{"compound": "scandium gallium oxide Sc6Ga2O", "space_group": "Fm-3m", "system": "neutral Sc_{Ga} center, 36-atom supercell, referenced to the pure elements", "method": "AM05", "remark": "doubtful: it includes the strain energy of another functional's geometry", "formation energy [eV]": 2.01}
{"compound": "Zr4IrGa", "space_group": "I422", "system": "(100) surface, 13.2 Å film", "method": "HSE06", "computed bandgap [eV]": 0.00}
{"compound": "FeRhCo2", "space_group": "I-4m2", "system": "(100) surface, 7.2 Å film", "method": "GGA-PBEsol", "DOS within ~0.2 eV of EF [states/eV per atom]": 1.368, "spin polarization P close to the Fermi level [%]": -38.95, "largest atomic spin magnetic moment [Bohr magnetons]": 2.959}
{"compound": "MgZnPbMnO6", "space_group": "R3", "method": "HSE06", "magnetization M [μB per atom]": 0.30}
{"compound": "Ta2WRu intermetallic", "space_group": "Fm-3m", "system": "neutral V_{W} center, 32-atom supercell, referenced to the pure elements", "method": "GGA-PBEsol", "formation energy [eV]": 1.89}
{"compound": "ordered Cs0.5K0.5ScTe2", "space_group": "C2/m", "method": "PET-OMat-S (machine-learned potential)", "arithmetic mean of the Voigt and Reuss shear moduli [GPa]": 16.56, "aggregate Young's modulus Y (VRH) [GPa]": 41.69, "ω_max(Γ) of the simulation cell [cm-1]": 232.1, "ΔH_mix relative to CsScTe2 (P63/mmc) and KScTe2 (P63/mmc) [meV atom⁻¹]": 9.129, "Poisson's ratio νH in the Hill approximation": 0.259, "longitudinal wave speed cL in a polycrystal [km s⁻¹]": 3.334}
{"compound": "Ca2Pt3AlGe4", "space_group": "P-4m2", "system": "neutral Ca vacancy, 30-atom cell, from the pure elements", "method": "LDA", "remark": "doubtful: it includes the strain energy of another functional's geometry", "formation energy [eV]": 4.18}
{"compound": "titanium manganese ruthenium silicide TiMnRuSi", "space_group": "F-43m", "system": "neutral Ru_{Ti} center, cell size N_atoms = 32", "method": "HSE06", "DOS within ~0.4 eV of EF [states/eV per atom]": 0.209, "spin polarization P close to the Fermi level [%]": -67.10, "net μ_spin per cell [Bohr magnetons]": 8, "largest atomic spin magnetic moment [Bohr magnetons]": 2.374}
{"compound": "magnesium aluminum bismuth oxide Mg2AlBiO6", "space_group": "R3", "system": "neutral V_{Bi} center, 40-atom supercell, referenced to the pure elements", "method": "PBEsol+D3(BJ)", "remark": "doubtful: it includes the strain energy of another functional's geometry", "formation energy [eV]": 10.27}
{"compound": "LiSc2Ni intermetallic", "space_group": "P4/mmm", "method": "vdW-DF-C09", "computed bandgap [eV]": 0.00}
{"compound": "CsRbMg2Sb2", "space_group": "P4mm", "system": "Ag substituting for Mg, 1 in 16", "method": "r²SCAN", "unit-cell parameter a [Å]": 4.900, "c [Å]": 8.878, "mean dopant–neighbour distance over the 4 closest atoms [Å]": 2.976, "volumetric strain based on volume per atom [%]": -0.257}
{"compound": "magnesium niobium oxide Mg3Nb6O11", "space_group": "P-3m1", "system": "Li_{Mg} center (4-fold site), sublattice concentration 1/9", "method": "optB88-vdW", "remark": "doubtful: it includes the strain energy of another functional's geometry", "substitution energy E_sub [eV]": 0.76}
{"compound": "strontium molybdenum oxide Sr2MoO5", "space_group": "C2/m", "system": "Pb_{Sr} center (6-fold site), sublattice concentration 1/8", "method": "GGA-PBEsol", "substitution energy E_sub [eV]": 3.48}
{"compound": "copper(II) tantalate (CuTa2O6)", "space_group": "Immm", "system": "Li_{Cu} center (site 2 of 2), sublattice concentration 1/4", "method": "r²SCAN", "substitution energy E_sub [eV]": -1.93}
{"compound": "lithium platinum oxide Li4PtO4", "space_group": "I4/m", "method": "r²SCAN", "ΔHf [eV atom⁻¹]": -1.55}
{"compound": "Hf2Ni2GaSb", "space_group": "I-42d", "method": "HSE06", "crystal density [g/cm^3]": 10.54, "average nearest-neighbor distance ⟨dNN⟩ [Å]": 2.542, "unit-cell parameter a [Å]": 5.945, "c [Å]": 11.87, "average distance from Hf to its 10 nearest neighbors [Å]": 2.813}